Computed values

Task: estimate the DFT-PBEsol result for YHfGe (space group P4/nmm) (on the lattice of YTiGe).
Answer: density of states within about 0.2 eV of the Fermi level 0.840 states/eV per atom, shear modulus (Hill average) 53.20 GPa, Young's modulus (Hill average) 140.0 GPa, elastic constant C11 172.6 GPa, elastic constant C12 116.8 GPa and elastic constant C13 77.29 GPa

Task: estimate the DFT-PBEsol result for RbRhS2 (space group No. 160) (in the CsRhS2 lattice).
Answer: elastic constant C33 80.79 GPa, elastic constant C44 22.31 GPa, Poisson's ratio (Hill average) 0.259, longitudinal speed of sound in a polycrystal 4.450 km/s, transverse speed of sound in a polycrystal 2.538 km/s and elastic Debye temperature 301.2 K

Q: What does r2SCAN+D3(BJ) give for Bi4Sb2Te9 (space group No. 8)?
A: The lattice constant a is 20.99 Å, the lattice constant b is 4.353 Å, the lattice constant c is 14.49 Å, the density is 7.204 g/cm³, the mean distance to the nearest neighbour is 3.062 Å and the β of the conventional cell is 129.1 °.

Task: estimate the MACE-MPA-0 (machine-learned potential) result for TaWMo2C4 (space group P3m1) (+2% biaxial strain in the (0001) plane).
Answer: energy relative to the unstrained cell 16.57 meV/atom and mean in-plane stress, positive in tension 12.09 GPa

Task: estimate the DFT-r2SCAN result for RbClF6 (space group No. 166).
Answer: volume 15.7 Å³ per atom

Q: What does GW (G₀W₀@r2SCAN) give for ordered Bi2Te2Se0.5S0.5 (space group No. 10) (under uniaxial strain of -0.75% in the [010] direction)?
A: The calculated smallest direct gap is 0.732 eV.

Task: estimate the DFT-r2SCAN result for Sr2ZrPdO6 (space group No. 225) (remark: doubtful: two programs disagree under PBEsol).
Answer: hole mass (harmonic mean over directions) 2.102 m_e

Task: estimate the DFT-r2SCAN result for CaAg2Se4 (space group I41/a) (at 1 GPa).
Answer: change in volume -2.431 %

Q: What does HSE06+D3(BJ) give for C26H26Br2N2S3 (space group No. 2)?
A: The calculated smallest direct gap is 1.550 eV.

Task: estimate the DFT-HSE06 result for Sr3RhC3P2N (space group No. 6).
Answer: formation energy -0.34 eV per atom

Q: What does DFT-HSE06 give for ordered Cd0.5Mg0.375Zn0.125S0.25Te0.75 (space group No. 8) (+1.5% [010]/[100] shear strain)?
A: The calculated band gap is 1.78 eV.

Q: What does DFT-r2SCAN give for Ti6In2N (space group No. 123)?
A: The lattice constant a is 4.173 Å, the lattice constant c is 8.347 Å, the density is 6.065 g/cm³ and the mean distance to the nearest neighbour is 2.473 Å.

Task: estimate the DFT-HSE06 result for CaFeNiSi2 (space group No. 119).
Answer: elastic constant C44 91.26 GPa, Poisson's ratio (Hill average) 0.191, longitudinal speed of sound in a polycrystal 7.128 km/s, transverse speed of sound in a polycrystal 4.407 km/s and elastic Debye temperature 588.3 K

Q: What does DFT-HSE06 give for KAg3S2 (space group No. 166) (remark: doubtful)?
A: The calculated smallest direct gap is 0.684 eV.

Task: estimate the vdW-DF-cx result for Cd3Zn3SSe5 (space group P3m1).
Answer: electron effective mass 0.08 electron masses

Q: What does HLE16 give for Ba3NiO4 (space group No. 167) (-0.5% biaxial strain parallel to (0001))?
A: The magnetic moment is 0.25 μB per atom.

Q: What does DFT-r2SCAN give for HfTa3Nb2Ru6 (space group No. 99)?
A: The volume is 16.0 Å³ per atom.

Task: estimate the PBEsol+SOC result for ScCrC2 (space group No. 129).
Answer: density of states within about 0.2 eV of the Fermi level 0.549 states/eV per atom

Q: What does HLE17 give for CrCo8 (space group No. 139) (under uniaxial strain of +2.4% in the [100] direction)?
A: The magnetic moment is 1.87 μB per atom.

Q: What does MACE-MPA-0 (machine-learned potential) give for ordered Nb0.5Ta1.5C (space group No. 12) (-1.5% biaxial strain parallel to (001))?
A: The volume is 13.6 Å³ per atom.

Task: estimate the BEEF-vdW result for FeCoAl2 (space group No. 139) (remark: doubtful: it includes the strain energy of another functional's geometry).
Answer: energy relative to the P4/mmm order with 33% unlike pairs -4.738 meV/atom

Q: What does DFT (LDA) give for carbon bisulfide (space group No. 136) (P = 3 GPa)?
A: The volume is 19.1 Å³ per atom.

Q: What does DFT-r2SCAN give for Cd2MgWO6 (space group No. 14)?
A: The volume is 11.5 Å³ per atom.

Q: What does DFT-PBEsol give for FeNi4PdSb (space group P4/mmm)?
A: The formation energy is -0.05 eV per atom.